DFT results

TaNb2Hg6In3 (Cmmm) / DFT (r2SCAN) (remark: without LO-TO splitting) / ω_max(Γ): 217 cm-1
SiH4 (C2/c), at 8 GPa / r2SCAN+rVV10 (remark: without LO-TO splitting) / ω_max(Γ): 2329 cm-1
NaAgLiSb (P63mc, hexagonal), biaxial ε∥ = +0.5%, (0001) plane / PET-OMat-S (machine-learned potential) (remark: without LO-TO splitting) / ω_max(Γ): 306 cm-1
Ti3TaZn2 (P-3m1, trigonal) / PET-MAD-S 1.6 (machine-learned potential) (remark: without LO-TO splitting) / ω_max(Γ): 260 cm-1